Computed values

| formula | space group | case | functional | remark | result | experiment |
|---|---|---|---|---|---|---|
| ScGa2AlN4 | Pm | - | DFT-LDA | doubtful | orientationally averaged effective hole mass (harmonic average) 0.634 m0 | - |
| Rb2CdZn2O4(110) slab | C2/m | thickness t = 13.1 Å | MACE-MPA-0 (machine-learned potential) | - | surface energy σ 0.4 J/m^2 | - |
| Mg6Rh2Pt | P-3m1 | Cu_{Rh} center, sublattice concentration 1/8 | hybrid DFT (HSE06) | - | substitution energy E_sub 1.7 eV | - |
| Sr2SnO4 | Pbam | Sr_{i}× center, 28-atom cell, μi = μi(pure element) | DFT (r2SCAN) | doubtful | formation enthalpy 3.5 eV | - |
| AgC4N3 | Ima2 | sheet, 1 layer | HLE16 | - | ionization energy 7.7 eV | - |
| BaSi2 | C2/m | - | DFT-LDA | - | calculated E_gap 0.0 eV | BaSi2 (orthorhombic BaSi2 type, Pnma): band gap = 1.3 eV (300 K, indirect) |
| Au2Ag8Zn | - | thin (001)-oriented layer, roughly 12 angstroms thick, using the ordered phase's crystallographic axes | HSEsol | - | density of states within about 0.2 eV of the Fermi energy 0.229 states/eV per atom | - |
| NbVO5(100) slab | P4/nmm | thickness t = 16.9 Å | SevenNet-l3i5+D3(BJ) (machine-learned potential) | - | surface energy σ 0.8 J/m^2 | - |
| ilmenite-type ZnGeO3 | - | As_{Ge} center, sublattice concentration 1/8 | AK13 | - | calculated widest gap in the density of states around EF 2.644 eV; calculated occupied-unoccupied gap 0.000 eV | - |
| Fe2Pt4Ni3 | C2/m | Fe_{Ni}× center (next to 4 Fe and 8 Pt), 36-atom cell, μi = μi(pure element) | hybrid DFT (HSE06) | doubtful: it includes the strain energy of another functional's geometry | formation enthalpy -0.2 eV | - |
| orthorhombic CaSnO3(100) slab | - | thickness t = 11.4 Å | DFT (PBEsol) | - | EA 4.7 eV | - |
| V5Al2C3 | R-3m | Va_{C}× center (site 1 of 2), 40 atoms/cell | v2-sregTM | - | density of states within about 0.4 eV of the Fermi energy 0.556 states/eV per atom | - |
| Ti4TaAl5(110) slab | P4/mmm | thickness t = 4.0 Å | hybrid DFT (HSE06) | - | density of states within about 0.2 eV of the Fermi energy 0.921 states/eV per atom | - |
| Ta2W2MoS10 | Cm | 2D form, 1-layer-thick film | rVV10 | - | formation enthalpy -0.9 eV atom⁻¹ | - |
| UO3 | P212121 | (100) surface, 13.0 Å film | hybrid DFT (HSE06) | - | EA 4.2 eV | - |
| SrLa4Ag5 | - | thin (110)-oriented layer, roughly 8 Å in thickness, outermost Ag sites occupied by Au | optB88-vdW | - | density of states within about 0.2 eV of the Fermi energy 0.966 states/eV per atom | - |